{"compound": "TaN (tantalum(III) nitride)", "space_group": "P-6m2, no. 187", "system": "cleavage fracture on a (10-10) plane decorated with Si_N substitutional defects, WC-type, Si at 2.95 atoms/nm² (1 per 4 primitive cells of the plane), neutral cell, cleavage between planes 1.70 Å apart, N outermost on one fracture face and Ta on the other", "method": "PBEsol on rescaled r²SCAN geometries", "remark": "not checked against measurements; may be of another magnetic state; the clean faces are a reconstruction, which may need heat to form", "segregation energy per Si atom from the bulk to the relaxed fracture surface (negative for an embrittler) [eV]": -3.12, "relative change in relaxed cleavage energy compared with the pristine crystal [%]": -35.4, "energy per unit cross-sectional area to cleave into two relaxed surfaces [J/m2]": 2.71}